Simulation summary

| formula | symmetry | system | functional | remark | vacuum work function [eV] | experimental value |
|---|---|---|---|---|---|---|
| Ti4CoGe3 | I4/mcm | (101) surface, 11.0 Å film | HSE06 | - | 4.0 | - |
| Al1 Ga2 Ir3(101) slab | P4/mmm | 8.6 Å thick film | MS1 | - | 4.3 | - |
| Mo1 Ni8(100) slab | I4/mmm | 3.7 Å thick film | HISS | doubtful | 4.3 | - |
| Mn1 Ta4(100) slab | I4/m | 10.8 Å thick film | r2SCAN | - | 4.0 | - |
| La1 Ni4 Sn2 Y1(11$\bar{2}$0) slab | P$\bar{6}$m2 | 8.7 Å thick film | r2SCAN | - | 3.8 | - |
| In2 N1 Ti2(10$\bar{1}$1) slab | R$\bar{3}$m | 10.8 Å thick film | vdW-DF2 | - | 3.9 | - |
| Nb5 V1(010) slab | C2/m | 6.8 Å thick film | TM | - | 4.7 | - |
| NpNi2Ge2 | I4/mmm | (100) surface, 4.0 Å film | HSE06 | not the ground state | 4.2 | - |
| SrHfIr2Al | I-4m2 | (100) surface, 8.5 Å film | HSE06 | - | 3.4 | - |
| Al3 Cu1 Si2 Zr3(10$\bar{1}$0) slab | P$\bar{6}$2m | 17.4 Å thick film | TASK | - | 3.2 | - |
| Al4 Ca2 Cu1 Pd1(010) slab | Amm2 | 10.4 Å thick film | HSE06 | - | 3.7 | - |
| Mn3N | P-6m2 | (11-20) surface, 6.4 Å film | r2SCAN | doubtful | 3.8 | - |
| Al1 Co1 Nb1(010) slab | Pnma | 5.8 Å thick film | MS0 | - | 4.6 | - |
| Ge2 Pt2 Zn1(0001) slab | P$\bar{3}$m1 | 10.3 Å thick film | HSE06 | doubtful | 4.7 | - |
| In1 Ti8(100) slab | I4/mmm | 17.7 Å thick film | HSE06 | - | 3.2 | - |
| Mo4 Nb1 | - | (010) slab, ~9 Å slab cut parallel to {110} of the cubic parent structure, with Re occupying the outermost Mo sites | SG4 | - | 4.8 | - |
| In1 Ru1 Zr1(010) slab | Cmcm | 11.8 Å thick film | WC | - | 3.5 | - |
| TiTaWAl | P4mm | (110) surface, 6.9 Å film | LDA | - | 4.9 | - |
| CrP4 | C2/c | (001) surface, 5.3 Å film | r2SCAN | doubtful: the cells may be in different spin or electronic states, so their differences needn't come from the stated change | 5.2 | - |
| Ga3 In1 Se4 | - | silicon atom occupying a gallium lattice site (Si$_{Ga}$) (site 1 of 3) in a sheet, 5.56% Si doping | LDA | doubtful | 4.0 | - |
| Ag4 Au1 Pd1(100) slab | C2/m | 12.8 Å thick film | AM05 | doubtful | 4.1 | - |
| Ag1 Sn1 Y1 | - | (10$\bar{1}$0) slab, about 8 Å thick, with cadmium in place of the outermost silver | PBEsol | - | 4.6 | - |
| Ge6 Ir4 La1 | - | (001) slab, ~9 Å thick, indexed on the ordered crystal's axes, outermost Ge replaced by Pb | r2SCAN | - | 4.1 | - |
| C1 Mo1 V1(11$\bar{2}$0) slab | P3m1 | 4.4 Å thick film | HSE06 | - | 3.9 | - |
| Hf1 Sc5 Zn6(010) slab | Cmmm | 7.0 Å thick film | PBEsol | - | 3.9 | - |
| HfSb$_2$ (hafnium diantimonide) | Pnnm | (010) face, 3.7 Å thick film | HSE06 | - | 4.0 | - |
| Mg3 Ru2 Y4(110) slab | P2/m | 3.4 Å thick film | PBEsol | - | 3.2 | - |
| YAgCuIn | F-43m | (110) surface, 4.8 Å film | r2SCAN | - | 3.6 | - |
| Mo1 Ta2(100) slab | C2/m | 16.0 Å thick film | N12 | - | 3.6 | - |
| Nb3B2 | P4/mbm | (101) surface, 5.8 Å film | BEEF-vdW | - | 3.9 | Nb3B2 (P4/mbm): work function = 3.37 eV (298 K) |
| Ag1 Au1(001) slab | Imma | 16.2 Å thick film | PBEsol | - | 4.7 | - |
| Ni4Au2Si7 | C2/m | (001) surface, 7.5 Å film | PBEsol | - | 5.0 | - |